r2SCAN+rVV10 predicts that Na₂ReCl₆ (space group P3̄1m, #162) has a mass density of 3.26 g/cm³ and an atomization energy per atom of 3.49 eV/atom.

r2SCAN+rVV10 predicts that NaReO4 (space group I41/amd) has a mass density of 5.07 g/cm³, a decomposition energy ΔE_d (compound minus competing phases) of 37 meV per atom and an atomization energy per atom of 5.38 eV/atom. Experimentally, NaReO4 (I41/a) has a density of 5.24 g/cm³.

DFT-r2SCAN predicts that Tm2CuO4 (space group Cmce) has a mass density of 9.19 g/cm³ and a decomposition energy ΔE_d (compound minus competing phases) of 26 meV per atom.

PBE+U gives Co₃O₂(BO₃) (space group P2/m, #10) a mass density of 5.22 g/cm³.